Simulation summary

| Formula | Case | Functional | Remark | Highest occupied eigenvalue with the wurtzite film's set to zero (anion alignment) [eV] | Lowest unoccupied eigenvalue with the wurtzite film's set to zero (anion alignment) [eV] |
|---|---|---|---|---|---|
| layered hexagonal (held flat) AlN with Mg on 16.7% of the cation sites and Ti on 16.7% of the cation sites | clamped to the wurtzite phase's (0001) plane at +3% biaxial strain, one quasi-random Al32Mg8Ti8N48 cell | HSE06 on r2SCAN+rVV10 geometries | not checked against measurements | 0.58 | -0.57 |
| layered hexagonal (held flat) AlN with Zn on 16.7% of the cation sites and Si on 16.7% of the cation sites | clamped to the wurtzite phase's (0001) plane at +2% biaxial strain, one quasi-random Al32Zn8Si8N48 cell | HSE06 on r2SCAN+rVV10 geometries | not checked against measurements | 0.77 | 0.67 |